fluorinated α-Al$_{2}$O$_{3}$(1$\bar{1}$02) with 8.2 terminal and 8.2 bridging F per nm², surface Al atom (bonded to 3 F, and to Cl of the adsorbate; 0.4 Å above the adsorbate-free surface's top heavy atom) beside reacted HfCl4 (split into Cl3Hf (on F) and Cl (on Al)), θ = 0.82 nm⁻² / r2SCAN ΔSCF on r2SCAN+rVV10 geometries (remark: its lab check passed, but had no case like this; the surface is metastable, as it has a lower form; its calibration, in a metal, may not carry over; other products may be lower) / BE(Al 2p3/2) relative to E$_{vac}$ of the surface prior to adsorption (single-line experimental calibration): 84.85 eV
AlN(10$\bar{1}$0) (clean surface), Al atom (bonded to 2 C, and to N of the surface) of intact adsorbed AlEt3, θ = 1.08 nm⁻² / r2SCAN ΔSCF on r2SCAN+rVV10 geometries (remark: its lab check passed, but had no case like this; partly dissociated, with a bond stretched by over 18%; its calibration, in a metal, may not carry over; at best metastable, as a reacted form is lower) / BE(Al 2p3/2) relative to E$_{vac}$ of the surface prior to adsorption (single-line experimental calibration): 78.17 eV